Crystal  Symmetry  System  Theory  Electronic DOS in a window of about ±0.4 eV centered on the Fermi energy [states/eV per atom]
orthorhombic MoPt3  Pmmm  Ni_Pt (next to 4 Mo and 8 Pt), 16.7% Ni-doped  DFT-HSE06  0.565